## rhombohedral TiSi4C5 [R3m, #160]
SevenNet-l3i5 (machine-learned potential) results
polycrystalline shear modulus in the Voigt-Reuss-Hill approximation: 64.88 GPa
Hill Young's modulus E_H: 173.3 GPa
c11: 329.5 GPa
c12: 122.9 GPa
c13: 80.10 GPa
c33: 353.9 GPa

## In6Te7 [P21/m]
PET-OMAD-S (machine-learned potential) results
polycrystalline shear modulus in the Voigt-Reuss-Hill approximation: 13.23 GPa
Hill Young's modulus E_H: 34.91 GPa
Poisson's ratio (Voigt–Reuss–Hill average): 0.319
polycrystalline longitudinal sound velocity: 2.717 km s⁻¹
speed of sound (shear waves, polycrystal): 1.401 km s⁻¹
θ_D from elastic constants: 150.3 K